First-principles data

Calculations on the (102) facet of Mn2GaGe (space group P4/mmm, no. 123) with r²SCAN yield a surface energy of 0.99 J/m2.
With r²SCAN, we obtain for Fe2AlSn (space group P4/nmm, no. 129) a cell volume per atom of 16.2 Å³ per atom.
Calculations on Nb6Mn6BeSi3As2 (space group P321) with r²SCAN yield a density of 7.17 g/cc, a formation energy with respect to competing phases of -2 meV/atom, an atomization energy per atom of 5.05 eV per atom and an electronic DOS g(E_F) of 0.58 per eV per atom.
With r2SCAN+rVV10, we obtain for Bi2MoO5 (space group Pca21) a ΔH_f of -1.65 eV per atom.